| formula | space group | case | theory | remark | result |
|---|---|---|---|---|---|
| C (carbon) | Fd-3m, #227 | silicon–carbon defect pair (Si_{C}–C_{i}), global-minimum configuration found for each charge state | r²SCAN | - | lowest principal elastic dipole moment at charge +1 and EF = Ev (positive sign: defect expands the lattice) 36.1 eV; intermediate principal value of the elastic dipole tensor (positive = expansive) for charge state +1, Fermi level at the VBM 46.2 eV; P_max(q = +1, EF = E_VBM), largest eigenvalue of the elastic dipole tensor (positive = expansion) 82.3 eV |
| ZnTe (zinc telluride) | - | cobalt-for-zinc substitution (CoZn), global-minimum configuration found for each charge state | DD-r²SCAN | not checked against measurements | lowest principal elastic dipole moment at charge -1 and EF = Ev (positive sign: defect expands the lattice) -2.5 eV; intermediate principal value of the elastic dipole tensor (positive = expansive) for charge state -1, Fermi level at the VBM -2.5 eV; P_max(q = -1, EF = E_VBM), largest eigenvalue of the elastic dipole tensor (positive = expansion) -1.0 eV |
| monoclinic HfO2 | P21/c | C on O's site next to Ta on Hf's site, in its lowest form at each charge | r²SCAN | not checked against measurements | lowest principal elastic dipole moment at charge -1 and EF = Ev (positive sign: defect expands the lattice) -0.8 eV; intermediate principal value of the elastic dipole tensor (positive = expansive) for charge state -1, Fermi level at the VBM 2.6 eV; P_max(q = -1, EF = E_VBM), largest eigenvalue of the elastic dipole tensor (positive = expansion) 6.1 eV |
| 3C-silicon carbide | - | selenium–vacancy defect pair (SeSi–VSi), in the lowest-energy configuration along its migration path | HSE06 | not checked against measurements | lowest principal elastic dipole moment at charge +1 and EF = Ev (positive sign: defect expands the lattice) -28.0 eV; intermediate principal value of the elastic dipole tensor (positive = expansive) for charge state +1, Fermi level at the VBM -2.3 eV; P_max(q = +1, EF = E_VBM), largest eigenvalue of the elastic dipole tensor (positive = expansion) 4.8 eV |
| β-Ga2O3 | C2/m | Hf on Ga's site next to interstitial H, in its lowest form at each charge | r²SCAN | the pair may not be bound; not checked against measurements | lowest principal elastic dipole moment at charge +2 and EF = Ev (positive sign: defect expands the lattice) 9.9 eV; intermediate principal value of the elastic dipole tensor (positive = expansive) for charge state +2, Fermi level at the VBM 13.5 eV; P_max(q = +2, EF = E_VBM), largest eigenvalue of the elastic dipole tensor (positive = expansion) 13.7 eV |
| Ge (germanium) | - | arsenic–vacancy pair (E center) (AsGe–VGe), global-minimum configuration found for each charge state | HSE06 | - | minimum principal component of the elastic dipole tensor for q = 0 (positive = expansive) -17.7 eV; second-largest principal component of the elastic dipole tensor for charge state 0 (positive if the defect expands the lattice) -6.4 eV; highest principal component of the elastic dipole tensor, P_max (charge state 0, positive for expansion of the host) 1.3 eV |
| GaAs (gallium arsenide) | - | nickel-for-gallium substitution (NiGa), global-minimum configuration found for each charge state | HSE06 | - | lowest principal elastic dipole moment at charge -2 and EF = Ev (positive sign: defect expands the lattice) -3.7 eV; intermediate principal value of the elastic dipole tensor (positive = expansive) for charge state -2, Fermi level at the VBM -0.7 eV; P_max(q = -2, EF = E_VBM), largest eigenvalue of the elastic dipole tensor (positive = expansion) -0.7 eV |
| AlN (aluminum nitride) | - | lithium–sulfur defect pair (LiAl–SN), global-minimum configuration found for each charge state | DD-r²SCAN | not checked against measurements | lowest principal elastic dipole moment at charge -1 and EF = Ev (positive sign: defect expands the lattice) 10.5 eV; intermediate principal value of the elastic dipole tensor (positive = expansive) for charge state -1, Fermi level at the VBM 21.3 eV; P_max(q = -1, EF = E_VBM), largest eigenvalue of the elastic dipole tensor (positive = expansion) 22.4 eV |
| Si (silicon) | - | antimony–selenium defect pair (SbSi–SeSi), global-minimum configuration found for each charge state | r²SCAN | the pair may not be bound | lowest principal elastic dipole moment at charge +2 and EF = Ev (positive sign: defect expands the lattice) 8.9 eV; intermediate principal value of the elastic dipole tensor (positive = expansive) for charge state +2, Fermi level at the VBM 8.9 eV; P_max(q = +2, EF = E_VBM), largest eigenvalue of the elastic dipole tensor (positive = expansion) 15.8 eV |
| beta-silicon nitride | P6_3/m, #176 | phosphorus–titanium defect pair (PSi–TiSi), global-minimum configuration found for each charge state | HSE06 | not checked against measurements | lowest principal elastic dipole moment at charge +1 and EF = Ev (positive sign: defect expands the lattice) 2.3 eV; intermediate principal value of the elastic dipole tensor (positive = expansive) for charge state +1, Fermi level at the VBM 5.3 eV; P_max(q = +1, EF = E_VBM), largest eigenvalue of the elastic dipole tensor (positive = expansion) 10.0 eV |
| InP (indium phosphide) | - | nickel-for-indium substitution (NiIn), global-minimum configuration found for each charge state | r²SCAN | - | lowest principal elastic dipole moment at charge -1 and EF = Ev (positive sign: defect expands the lattice) -9.7 eV; intermediate principal value of the elastic dipole tensor (positive = expansive) for charge state -1, Fermi level at the VBM -9.7 eV; P_max(q = -1, EF = E_VBM), largest eigenvalue of the elastic dipole tensor (positive = expansion) -5.5 eV |
| low quartz (silica) | - | gallium–magnesium defect pair (GaSi–MgSi), global-minimum configuration found for each charge state | DD-r²SCAN | the pair may not be bound; the supercell may bias an open shell's anisotropy; not checked against measurements | lowest principal elastic dipole moment at charge -2 and EF = Ev (positive sign: defect expands the lattice) 1.8 eV; intermediate principal value of the elastic dipole tensor (positive = expansive) for charge state -2, Fermi level at the VBM 4.0 eV; P_max(q = -2, EF = E_VBM), largest eigenvalue of the elastic dipole tensor (positive = expansion) 10.2 eV |
| ZnO (zinc oxide) | - | silver–lithium defect pair (Ag_{Zn}–Li_{i}), global-minimum configuration found for each charge state | r²SCAN | not checked against measurements | minimum principal component of the elastic dipole tensor for q = 0 (positive = expansive) 9.9 eV; second-largest principal component of the elastic dipole tensor for charge state 0 (positive if the defect expands the lattice) 11.0 eV; highest principal component of the elastic dipole tensor, P_max (charge state 0, positive for expansion of the host) 11.9 eV |
| rock salt tantalum carbide | - | nickel-for-tantalum substitution (NiTa) | r²SCAN | not checked against measurements | lowest eigenvalue of the elastic dipole tensor (positive for lattice expansion) -1.8 eV; intermediate principal elastic dipole component (sign convention: positive = expansive) -1.8 eV; largest eigenvalue of the defect force-dipole tensor (positive when the defect expands the lattice) 2.7 eV |
| cubic Y2O3 | Ia-3 | interstitial Fe, in the lowest form on its migration path | PBEsol | a rival form or path lies close; the supercell may bias an open shell's anisotropy; not checked against measurements | minimum principal component of the elastic dipole tensor for q = 0 (positive = expansive) 4.0 eV; second-largest principal component of the elastic dipole tensor for charge state 0 (positive if the defect expands the lattice) 4.0 eV; highest principal component of the elastic dipole tensor, P_max (charge state 0, positive for expansion of the host) 7.0 eV |
| BN (boron nitride) | F-43m, #216 | tantalum in an interstitial position (Ta_{i}), in the lowest-energy configuration along its migration path | PBEsol | not checked against measurements | lowest principal elastic dipole moment at charge +2 and EF = Ev (positive sign: defect expands the lattice) 42.1 eV; intermediate principal value of the elastic dipole tensor (positive = expansive) for charge state +2, Fermi level at the VBM 57.8 eV; P_max(q = +2, EF = E_VBM), largest eigenvalue of the elastic dipole tensor (positive = expansion) 83.0 eV |